Computed values

formula, symmetry, system, theory, remark, result
diamond cubic Si, Fd-3m, "interstitial Re, charge -1, spin 1, about Td symmetry, nucleus: Si with 4 Si at 2.35 to 2.36 Å, 4.49 Å from the atom with the most spin, mean of 12 alike", r2SCAN on HSE06 geometries, sensitive to the k-mesh, atomic spin population (Voronoi partitioning) 0.012 electrons
alpha-quartz SiO2, "P3_221, No. 154", "complex formed by a substitutional N impurity at the O site and a substitutional N impurity at the O site, charge +1, spin 1/2, about C1 symmetry, nucleus: Si with 3 O at 1.59 to 1.62 Å and 1 N at 1.85 Å, 2.79 Å from the atom with the most spin", HSE06 hybrid DFT, -, atomic spin population (Voronoi partitioning) 0.003 electrons; PAW-sphere s spin population of the atom -0.002 electrons; PAW-sphere p spin population of the atom -0.004 electrons; d-orbital spin population in the atom's PAW sphere 0.002 electrons
beta-Si3N4, "P6_3/m, No. 176", "Ti interstitial, charge +1, spin 3/2, about S6 symmetry, nucleus: Si with 4 N at 1.73 to 1.74 Å, 4.53 Å from the atom with the most spin, mean of 6 alike", HSE06 hybrid DFT, -, atomic spin population (Voronoi partitioning) 0.003 electrons; PAW-sphere p spin population of the atom 0.001 electrons; d-orbital spin population in the atom's PAW sphere 0.001 electrons
zinc-blende GaAs, "F-43m, No. 216", "N interstitial, charge 0, spin 1/2, about C2v symmetry, nucleus: Ga with 4 As at 2.46 to 2.49 Å, 6.28 Å from the atom with the most spin, mean of 2 alike", HSE06 hybrid DFT, -, atomic spin population (Voronoi partitioning) 0.007 electrons; PAW-sphere s spin population of the atom 0.002 electrons; PAW-sphere p spin population of the atom 0.005 electrons
4H-SiC, -, "complex formed by the H interstitial and a substitutional As impurity at the Si site, 4H polytype, charge +1, spin 1/2, on the quasi-cubic site of Si, about Cs symmetry, nucleus: Si with 4 C at 1.87 to 1.88 Å and 1 H at 2.10 Å, 3.23 Å from the atom with the most spin, mean of 2 alike", HSE06 hybrid DFT, this charge is never the stable one, atomic spin population (Voronoi partitioning) 0.010 electrons; PAW-sphere s spin population of the atom 0.004 electrons; PAW-sphere p spin population of the atom 0.003 electrons; d-orbital spin population in the atom's PAW sphere 0.001 electrons
baddeleyite-type HfO2, -, "Ta interstitial, charge 0, spin 1/2, about C1 symmetry, nucleus: Hf with 7 O at 2.04 to 2.26 Å, 3.78 Å from the atom with the most spin", DD-PBE0 on HSE06 geometries, -, atomic spin population (Voronoi partitioning) 0.004 electrons
tetragonal rutile SnO2, -, "missing Sn atom, charge -2, spin 1, about Ci symmetry, nucleus: Sn with 6 O at 2.04 to 2.07 Å, 3.96 Å from the atom with the most spin, mean of 2 alike", r2SCAN on HSE06 geometries, this charge is never the stable one, atomic spin population (Voronoi partitioning) 0.000 electrons
Si2N2O, Cmc21, "Al on Si's site, charge 0, spin 1/2, about C1 symmetry, nucleus: Si with 1 O at 1.61 Å and 3 N at 1.71 to 1.76 Å, 1.76 Å from the atom with the most spin, mean of 2 alike", HSE06 hybrid DFT, -, atomic spin population (Voronoi partitioning) -0.003 electrons; PAW-sphere s spin population of the atom -0.003 electrons; PAW-sphere p spin population of the atom -0.008 electrons; d-orbital spin population in the atom's PAW sphere 0.003 electrons
hexagonal GaN, -, "substitutional Na impurity at the Ga site, charge +1, spin 3/2, about C3v symmetry, nucleus: Ga with 4 N at 1.94 to 1.95 Å, 3.45 Å from the atom with the most spin, mean of 3 alike", PBEsol on HSE06 geometries, -, atomic spin population (Voronoi partitioning) -0.001 electrons
sapphire (Al2O3), -, "substitutional Cu impurity at the Al site, charge +1, spin 1/2, about C1 symmetry, nucleus: Cu with 6 O at 1.86 to 1.99 Å, part of the defect and with the most spin", r2SCAN on HSE06 geometries, -, atomic spin population (Voronoi partitioning) 0.483 electrons
diamond-cubic Ge, Fd-3m, "interstitial Ge, at the measured lattice, charge +1, spin 1/2, about Cs symmetry, nucleus: Ge with 4 Ge at 2.44 to 2.45 Å, 5.68 Å from the atom with the most spin, mean of 2 alike", PBEsol on HSE06 geometries, this charge is never the stable one, atomic spin population (Voronoi partitioning) 0.021 electrons
zinc-blende Si0.5Ge0.5, -, "complex formed by the F interstitial and a missing Ge atom, an ordered alloy, charge -1, spin 1, about Cs symmetry, nucleus: Si with 4 Ge at 2.39 to 2.40 Å, 2.39 Å from the atom with the most spin, mean of 2 alike", HSE06 hybrid DFT, -, atomic spin population (Voronoi partitioning) 0.038 electrons; PAW-sphere s spin population of the atom 0.001 electrons; PAW-sphere p spin population of the atom 0.007 electrons; d-orbital spin population in the atom's PAW sphere 0.003 electrons
bixbyite In2O3, -, "complex formed by a substitutional Mg impurity at the In site and a substitutional F impurity at the O site, charge +1, spin 1/2, on the In site with 6 O at a mean 2.18 Å, about C1 symmetry, nucleus: F with 1 Mg at 2.14 Å and 3 In at 2.23 to 2.42 Å, part of the defect, 3.02 Å from the atom with the most spin", PBEsol on HSE06 geometries, -, atomic spin population (Voronoi partitioning) 0.000 electrons
hexagonal La2O3, -, "interstitial O, charge -1, spin 1/2, about C2h symmetry, nucleus: La with 8 O at 2.39 to 2.83 Å, 2.69 Å from the atom with the most spin, mean of 2 alike", HSE06 hybrid DFT, this charge is never the stable one, atomic spin population (Voronoi partitioning) -0.003 electrons; PAW-sphere p spin population of the atom 0.001 electrons; d-orbital spin population in the atom's PAW sphere -0.003 electrons
monoclinic ZrO2, P21/c, "C on O's site next to a vacancy of O, charge -1, spin 1/2, on the O site with 4 Zr at a mean 2.21 Å and the O site with 3 Zr at a mean 2.09 Å, about C1 symmetry, nucleus: Zr with 6 O at 2.10 to 2.30 Å and 1 C at 2.19 Å, 6.19 Å from the atom with the most spin", r2SCAN on HSE06 geometries, -, atomic spin population (Voronoi partitioning) 0.016 electrons
HfSiO4, I41/amd, "vacancy of O next to interstitial H, charge 0, spin 1/2, about Cs symmetry, nucleus: Si with 1 H at 1.47 Å and 3 O at 1.62 Å, 3.18 Å from the atom with the most spin", DD-PBE0 on HSE06 geometries, this charge is never the stable one, atomic spin population (Voronoi partitioning) 0.059 electrons
ordered Hf0.5Zr0.5O2, "Pc, No. 7", "missing Zr atom, polar orthorhombic phase, Hf and Zr in alternate (001) planes, charge -3, spin 1/2, about C1 symmetry, nucleus: Hf with 7 O at 2.01 to 2.28 Å, 2.12 Å from the atom with the most spin", HSE06 hybrid DFT, this charge is never the stable one, atomic spin population (Voronoi partitioning) -0.010 electrons; PAW-sphere s spin population of the atom -0.001 electrons; PAW-sphere p spin population of the atom -0.001 electrons; d-orbital spin population in the atom's PAW sphere -0.009 electrons
beta-Ga2O3, C2/m, "Mg on Ga's site, charge +1, spin 1, on the Ga site with 6 O at a mean 2.00 Å, about C1 symmetry, nucleus: Ga with 4 O at 1.82 to 1.90 Å, 4.3 Å from the atom with the most spin, mean of 2 alike", PBEsol on HSE06 geometries, -, atomic spin population (Voronoi partitioning) -0.002 electrons